DFT results

| Formula | Space group | Theory | Result |
|---|---|---|---|
| tetragonal Cu8 O7 | I-4m2, No. 119 | r2SCAN+U | plasma energy 0.78 eV; Fermi velocity v_F (rms) 1.30 ×10⁵ m/s; ρ_0 × λ 142 ×10⁻¹⁶ Ω m²; ω_p,min 0.75 eV; highest plasma frequency ω_p in any direction 0.80 eV; ρλ product along the best axis 121 ×10⁻¹⁶ Ω m² |
| tetragonal Ca2 Co1 Ge4 Ni3 | P-4m2, No. 115 | r2SCAN meta-GGA | plasma energy 3.54 eV; Fermi velocity v_F (rms) 4.25 ×10⁵ m/s; ρ_0 × λ 17.4 ×10⁻¹⁶ Ω m²; ω_p,min 2.65 eV; highest plasma frequency ω_p in any direction 3.91 eV; ρλ product along the best axis 14.2 ×10⁻¹⁶ Ω m² |
| cubic As6 La4 Rh7 | Im-3m, No. 229 | r2SCAN meta-GGA | plasma energy 2.34 eV; Fermi velocity v_F (rms) 2.65 ×10⁵ m/s; ρ_0 × λ 25.0 ×10⁻¹⁶ Ω m² |
| hexagonal Ge3 La5 Ni1 | P63/mcm, No. 193 | r2SCAN meta-GGA | plasma energy 1.89 eV; Fermi velocity v_F (rms) 2.25 ×10⁵ m/s; ρ_0 × λ 33.9 ×10⁻¹⁶ Ω m²; ω_p,min 1.55 eV; highest plasma frequency ω_p in any direction 2.42 eV; ρλ product along the best axis 21.2 ×10⁻¹⁶ Ω m² |
| orthorhombic Mn6 Ti1 V5 | Cmmm, No. 65 | r2SCAN meta-GGA | plasma energy 4.18 eV; Fermi velocity v_F (rms) 4.14 ×10⁵ m/s; ρ_0 × λ 12.9 ×10⁻¹⁶ Ω m²; ω_p,min 4.04 eV; highest plasma frequency ω_p in any direction 4.29 eV; ρλ product along the best axis 12.4 ×10⁻¹⁶ Ω m² |
| orthorhombic Ce1 O4 Rb5 | Cmmm, No. 65 | r2SCAN+rVV10 | plasma energy 1.18 eV; Fermi velocity v_F (rms) 4.10 ×10⁵ m/s; ρ_0 × λ 146 ×10⁻¹⁶ Ω m²; ω_p,min 0.29 eV; highest plasma frequency ω_p in any direction 1.97 eV; ρλ product along the best axis 52.3 ×10⁻¹⁶ Ω m² |
| orthorhombic In3 Rh2 Ti1 Zr2 | Amm2, No. 38 | r2SCAN meta-GGA | plasma energy 3.17 eV; Fermi velocity v_F (rms) 4.27 ×10⁵ m/s; ρ_0 × λ 22.0 ×10⁻¹⁶ Ω m²; ω_p,min 2.16 eV; highest plasma frequency ω_p in any direction 4.51 eV; ρλ product along the best axis 11.8 ×10⁻¹⁶ Ω m² |
| Ti2NiPdCu2In2 | P-4m2 | r2SCAN meta-GGA | plasma energy 3.11 eV; Fermi velocity v_F (rms) 3.50 ×10⁵ m/s; ρ_0 × λ 18.6 ×10⁻¹⁶ Ω m²; ω_p,min 3.03 eV; highest plasma frequency ω_p in any direction 3.14 eV; ρλ product along the best axis 18.1 ×10⁻¹⁶ Ω m² |